According to r²SCAN, BaAgAl (P21/c) has a formation energy of -0.3 eV per atom.

According to r2SCAN+rVV10, Ba1 Cd1 Cl6 Mg1 (No. 163) has a mean electron effective mass of 0.58 electron masses.

At the r2SCAN+rVV10 level, C13H5F5O2 (No. 4) shows a mean Bader basin volume (C) of 9.1 Å³, a mean Bader basin volume (H) of 6.1 Å³, a mean Bader basin volume (O) of 16.5 Å³ and a mean Bader basin volume (F) of 14.9 Å³.

According to r2SCAN+rVV10, C18H16 (No. 14) has a distance to the next valence band of 0.01 eV.